wurtzite-stannite Cu₂ZnSnS₄, zinc-site gallium (Ga_Zn), 1 in every 4 substituted / DFT (r2SCAN) / ΔE_sub: 1.00 eV
Ta3Os [P4/mmm] / optB86b-vdW / N(E) within ~0.4 eV of E_F: 0.494 states/eV per atom
MgScZn₃ [Cmcm], (001) face, 6.5 Å thick film / DFT (r2SCAN) / γ_surf: 1.37 J/m²
FePtNi, (100) film, thickness ≈ 8 Å, indices referred to the ordered cell / MS-PBEl / magnetic moment: 1.41 μB/atom